| crystal | space group | case | method | remark | calculated band gap [eV] |
|---|---|---|---|---|---|
| FeP2S4 | Pnma, No. 62 | under 3 GPa pressure | HSEsol | doubtful | 1.45 |